HSE06 predicts that a (100)-oriented Cs<sub>2</sub>TiBr<sub>5</sub>I surface in I4mm, tetragonal (11.5 Å film) has a mean distance to the nearest neighbour of 2.816 Å, a distance between the film's outermost nuclei of 11.38 Å and a shortest distance between two atoms of 2.458 Å.
PBEsol predicts that AlB2-type YB<sub>2</sub> has a density of states within about 0.2 eV of the Fermi level of 0.330 states/eV per atom and a mean Fermi velocity of 6.003 10⁵ m/s.
SevenNet-l3i5 (machine-learned potential) gives HfPt<sub>3</sub>Pd<sub>4</sub> in Immm, orthorhombic a lowest optical phonon at the zone centre (negative if imaginary) of 79.94 cm⁻¹.
HSE06 gives the point defect V<sub>O</sub><sup>0</sup> in CsTiO<sub>6</sub>I in P312, trigonal (27-atom cell) a mean outward shift of the defect site's first shell of neighbours of 0.204 Å and a largest shift of a host atom of 0.562 Å.